DFT results

1. BaAcGe3 [Fddd]: HSE06 magnetic moment 0.00 μ_B/atom
2. V3Mn20C6 [I4/mmm]: r2SCAN volume per atom 10.6 A^3/atom
3. CaAu [Cmcm]: r2SCAN filled d-band upper edge position -3.92 eV
4. Ba3Mg2O5 [Cmc21], no spin: r2SCAN+U formation energy -2.83 eV per atom
5. WCr2Be4B4 [I4/mmm], NSP calculation: r2SCAN formation energy -0.19 eV per atom
6. LiMnO2 [C2/c]: r2SCAN+U K_0 92 GPa
7. HfGeF8 [Pmma]: r2SCAN+rVV10 magnetic moment 0.00 μ_B/atom
8. ScIn3S6 [C2/c]: r2SCAN+rVV10 formation energy -1.11 eV per atom
9. AgCoF5 [C2/c]: r2SCAN+U mass density 4.55 g/cc, ΔE vs. competing phases 5 meV/atom
10. Fe5B3 [I4/mcm], (111) surface plane: r2SCAN surface energy per unit area 2.85 J/m2
11. FeSc2GaO6 [Pna21]: r2SCAN+U mass density 4.52 g/cc
12. Nb3MnC [P4/nmm]: r2SCAN largest site-resolved magnetic moment 3.02 Bohr magnetons, magnetization 0.00 T, absolute value of the spin polarization at E_F 0.00 %, energy change from FM to the most stable non-FM ordering -317 meV per magnetic atom
13. WMo4TcC6 [P-62m]: r2SCAN mass density 9.96 g/cc, cohesive energy (E_coh) 7.01 eV per atom, density of states at the Fermi level 0.167 per eV per atom
14. W3MnCo4B4 [Pm], (201) surface plane: r2SCAN surface energy per unit area 3.45 J/m2
15. Cr2GeC MAX phase [P63/mmc], (10-12) surface: PBEsol WF 4.27 eV
16. La2HfO5 [C2/c]: HSE06 theoretical band-gap energy 5.11 eV